Calculated properties

| formula | symmetry | system | method | result | experiment |
|---|---|---|---|---|---|
| orthorhombic CuAlSeS | I212121, #24 | - | r2SCAN | net spin moment 0.0 μB per atom | - |
| cubic Lu3AlO6 | Ia-3, #206 | - | r2SCAN | net spin moment 0.0 μB per atom | - |
| monoclinic magnesium antimonide | C2/m, #12 | temperature: 300 | Boltzmann equation in PET-MAD, on a structure that the potential relaxed and DFT didn't | mean LTC at 300 K (phonon Boltzmann equation, machine-learned force field) 0.66 W/mK; lattice contribution to the thermal conductivity at 300 K, maximum over all directions (Boltzmann transport, machine-learnt potential) 0.76 W/mK; lowest principal lattice thermal conductivity (LTC) at 300 K from a phonon BTE calculation with a machine learning potential (MLP) 0.54 W/mK; ratio of maximum to minimum directional lattice thermal conductivity at 300 K from the Boltzmann transport equation with a machine learning interatomic potential 1.41; mean phonon thermal conductivity κph at 300 K for isotopically pure material (Boltzmann transport, machine-learned force field) 0.66 W/mK; mean relative phonon linewidth at 300 K (BTE, machine-learning potential) 5.79 % | Mg3Sb2 (P-3m1): thermal conductivity = 1.4 W/(m K) (300 K) |
| rhombohedral GeSbAsTe | R3m, #160 | - | r²SCAN+rVV10 | formation energy 0.0 eV/atom | - |